Simulation summary

Q: What does TASK give for V (space group Im-3m) (-0.75% uniaxial strain along [111])?
A: The bulk resistivity × MFP, c direction is 3.561 10⁻¹⁶ Ω m².